Calculated properties

MS-B86bl gives Ag$_{3}$ZnCa$_{6}$Ba$_{2}$ [I4mm, #107] (remark: doubtful: it includes the strain energy of another functional's geometry) an energy of mixing from BaCa3Zn2 and BaCa3Ag2 in the P4mm structure of 1.188 meV/atom.
r2SCAN+SOC predicts that AgZnCa$_{3}$Ba [Imm2, #44] (remark: doubtful: it includes the strain energy of another functional's geometry) has an energy of mixing from BaCa3Zn2 and BaCa3Ag2 in the P4mm structure of 5.882 meV/atom.